DFT results

| crystal | space group | functional | result |
|---|---|---|---|
| CrNiRhIr | Pmm2 | DFT-r2SCAN | magnetic moment on the chromium atom 2.25 μ_B; magnetic moment on the nickel atom -0.88 μ_B; magnetic moment on the rhodium atom -0.47 μ_B; magnetic moment on the iridium atom -0.47 μ_B |
| tetragonal ScZr2Al | I-4m2 | DFT-r2SCAN | formation energy -0.25 eV/atom |
| monoclinic Zr5TaN6 | C2/m | DFT-r2SCAN | Re(ε) at 633 nm -17; ε_2 at 633 nm 2.2 |
| monoclinic NaSr2LaSe4 | P2/m | r2SCAN + spin-orbit coupling | electronic band gap at the r2SCAN+SOC level 1.75 eV |
| triclinic C18H16N2O2S2 | P-1 | r2SCAN+rVV10 | formation energy -0.07 eV/atom |
| Y2HfP3 | I4/mmm | DFT-r2SCAN | R at λ = 450 nm 36 %; R at λ = 550 nm 33 %; R at λ = 633 nm 32 %; R at λ = 650 nm 32 % |
| hexagonal ordered Rb0.5K0.5S | P-62m | DFT-HSE06 | calculated E_g 2.65 eV |
| monoclinic Ba2Sn4Bi5 | C2/m | r2SCAN+rVV10 | ratio of absorption cross-section to particle volume for a small sphere suspended in water at wavelengths of 400 to 700 nm 16 μm²/μm³; ratio of absorption cross-section to particle volume for a small sphere suspended in water at wavelengths of 700 to 1350 nm 3.9 μm²/μm³ |